{"formula": "Mg at the Σ13 (510)[001] symmetric tilt grain boundary in fcc Al", "case": "0.82 solute atoms per nm²", "xc": "DFT (PBEsol)", "remark": "the same calculation in r2SCAN missed its lab check", "minimum segregation energy over all sites, relative to the most stable bulk Al site (negative if bound) [eV]": -0.54}